First-principles data

r2SCAN on HSE06 geometries predicts that aluminum-site gold (AuAl) in sapphire (Al$_{2}$O$_{3}$) (charge +1, spin 1/2, about C1 symmetry, nucleus: Au with 6 O at 1.97 to 2.16 Å, part of the defect and with the most spin) (remark: transition-metal guests' couplings missed their lab check; the orbital term is left out, and may be large) has an isotropic HFCC of gold-197 of -87.3 MHz and a dipolar part T of the ¹⁹⁷Au hyperfine coupling (A∥ = a$_{iso}$ + 2T) of 18.7 MHz.